{"formula": "Y2Ru2Zn3", "sg": "C2/m", "xc": "r2SCAN", "DOS(E_F) [per eV per atom]": 0.66}
{"formula": "Mg₃CoAl₃Si₂", "sg": "P-62m", "xc": "r2SCAN", "V_zz(Si) [×10²¹ V/m²]": 2.26, "quadrupole asymmetry parameter for silicon": 0.00}